Calculated properties

diamond cubic silicon, point defect Irᵢ, charge 0, spin 1/2, about Cs symmetry, nucleus: Si with 4 Si at 2.35 to 2.37 Å, 3.8 Å from the atom with the most spin, mean of 2 alike | r2SCAN on HSE06 geometries | Voronoi spin population of the atom: 0.017 electrons